First-principles data

[HISS] monoclinic HfO2 (P21/c), interstitial Ru, net spin 2 μB at charge +2 and 1 μB at charge +1 (remark: the spin is unsure; such values missed their lab check): vertical emission energy for radiative capture of an electron by the defect in charge state +2 = 2.32 eV, vertical optical transition energy for electron ionization at q = +1 = 4.18 eV